Compound & Case & Method & Interatomic distance R(Br-H) for the bond cleaved during the reaction [angstrom] & MBO of the Br–H bond that breaks in the reaction & Ru–Br distance (bond formed in the reaction) [angstrom] & Mayer bond index of the Ru-Br bond that the reaction creates & Ru–H distance (bond formed in the reaction) [angstrom] & Mayer bond index of the Ru-H bond that the reaction creates \\
\hline
the reactant complex of the gas-phase oxidative addition Ru(chd)(CO)2 + HBr → RuH(chd)Br(CO)2 & singlet; chd: 1,3-cyclohexadiene & ωB97X-D3(BJ) & 1.43 & 0.95 & 2.62 & 0.40 & 3.30 & 0.00 \\